First-principles data

(2×1)-reconstructed Si(100) surface with one Si–OH and one Si–H per dimer, all Si–OH on the same side of the row, surface Si atom (bonded to H and 2 Si, and to C of the adsorbate; 1.5 Å below the adsorbate-free surface's top heavy atom) beside reacted hexafluorobutadiene (split into C4F5 (on Si) and F (on Si)), at a coverage of 0.85/nm²; PBEsol ΔSCF on r2SCAN+rVV10 geometries (remark: its lab check passed, but had no case like this; other products may be lower); Si 2p3/2 XPS binding energy referred to the vacuum level of the surface before adsorption and calibrated to a single measured peak: 104.24 eV; ΔBE(Si 2p3/2) vs. the substrate peak: 0.53 eV